[PBEsol+D3(BJ)] Mg2O3Zn (Cmc21), (110) face, 9.8 Å film (remark: doubtful: it includes the strain energy of another functional's geometry): E_surf = 1.57 J/m^2
[optPBE-vdW] Cs2PbSn2Te4 (C2/m), (010) face, 8.8 Å film (remark: doubtful: it includes the strain energy of another functional's geometry): E_surf = 0.34 J/m^2
[r2SCAN] Y5ScAl4 (P4/mmm), (110) surface, 10.1 Å film: E_surf = 1.15 J/m^2
[MACE-MPA-0 (machine-learned potential)] ZrCuSi (Pnma), (001) surface, 14.4 Å film: E_surf = 1.90 J/m^2
[HSE06] Ga2TiZr2 (P4/mbm), (101) face, 11.6 Å film (remark: doubtful: it includes the strain energy of another functional's geometry): E_surf = 2.12 J/m^2
[r²SCAN+rVV10] V5Cr (Cmmm), (100) surface, 6.2 Å film: E_surf = 3.16 J/m^2
[N12-SX] NaO (Cmce), (110) face, 10.7 Å film (remark: doubtful: it includes the strain energy of another functional's geometry): E_surf = 0.59 J/m^2
[r2SCAN] Ag2Ba3Mg (P4/mmm), (110) face, 8.6 Å film: E_surf = 0.44 J/m^2
[r2SCAN] CoNi4Pd (P3m1), (11-20) face, 7.6 Å film (remark: doubtful: it includes the strain energy of another functional's geometry): E_surf = 2.05 J/m^2
[SevenNet-0 (machine-learned potential)] perovskite GeO3Zn (Pnma), (100) face, 7.6 Å film: E_surf = 0.72 J/m^2
[PET-OMat-S (machine-learned potential)] BaRh2Zn (R-3m), (11-20) surface, 6.6 Å film: E_surf = 0.92 J/m^2
[PET-OMat-S (machine-learned potential)] BaCaZn (P4/nmm), (110) face, 10.9 Å film: E_surf = 0.33 J/m^2
[SevenNet-0 (machine-learned potential)] KCrSeTe (R3m), (11-20) surface, 3.9 Å film: E_surf = 0.17 J/m^2
[PBEsol] VTe4 (P4/mcc), (100) surface, 12.7 Å film: E_surf = 0.20 J/m^2
[r²SCAN+D3(BJ)] CuSbSe (Pnma), (010) surface, 8.2 Å film: E_surf = 0.56 J/m^2
[HSE06] Ni3Se4Te2 (C2/m), (110) face, 7.2 Å film (remark: doubtful: it includes the strain energy of another functional's geometry): E_surf = 0.66 J/m^2